| crystal | space group | system | method | ΔE<sub>f</sub> [eV per atom] |
|---|---|---|---|---|
| VPd<sub>4</sub>Cu<sub>3</sub> | Im-3m | - | r²SCAN | -0.17 |
| LaPtSi | I41md | - | r2SCAN+rVV10 | -1.23 |
| PtIrBr<sub>7</sub> | Cmc2<sub>1</sub> | ISPIN = 1 | r2SCAN+rVV10 | -0.34 |
| Ti<sub>6</sub>IrCu | F4<sub>1</sub>32 | - | r²SCAN | -0.34 |
| Mg3Mn2N4 | P2/m | - | r²SCAN | -0.65 |
| CoFe2ScIn2AlO10 | R3m | - | r2SCAN+U | -2.28 |
| Ta5N3 | P21 | - | r²SCAN | -1.07 |
| IrSF | P42mc | - | r2SCAN+rVV10 | -0.87 |